Computed values

orthorhombic ZnIr<sub>5</sub>Mg<sub>6</sub> (Cmmm) by r²SCAN -> nearest neighbours (Mg–Ir) 2.63 Å, nearest neighbours (Mg–Zn) 2.72 Å
orthorhombic Y<sub>5</sub>BTe<sub>2</sub> (Pbam) by r²SCAN+rVV10 -> nearest neighbours (Y–B) 2.57 Å, nearest neighbours (Y–Te) 3.13 Å
ScHf2Zn (I4/mmm) by r²SCAN -> nearest neighbours (Sc–Zn) 2.87 Å, nearest neighbours (Hf–Zn) 2.91 Å, nearest neighbours (Hf–Hf) 3.12 Å
Ir2TiGa (I4/mmm) by r²SCAN -> nearest neighbours (Ir–Ga) 2.67 Å, nearest neighbours (Ir–Ti) 2.67 Å
monoclinic Zn<sub>3</sub>Mg<sub>3</sub>Sc<sub>2</sub> (Pm) by r²SCAN -> nearest neighbours (Mg–Zn) 2.73 Å, nearest neighbours (Sc–Zn) 2.86 Å, nearest neighbours (Mg–Mg) 2.89 Å
tetragonal Cu<sub>2</sub>Fr<sub>3</sub>Cl<sub>6</sub> (I4/mmm) by r²SCAN+rVV10 -> nearest neighbours (Cu–Cl) 2.39 Å, nearest neighbours (Fr–Cl) 3.43 Å
monoclinic Fe<sub>2</sub>AgBr<sub>8</sub> (C2/m) by r²SCAN+U+rVV10 -> nearest neighbours (Fe–Br) 2.30 Å, nearest neighbours (Ag–Br) 2.60 Å
olivine Fe<sub>2</sub>SiS<sub>4</sub> by r²SCAN -> nearest neighbours (Si–S) 2.12 Å, nearest neighbours (Fe–S) 2.42 Å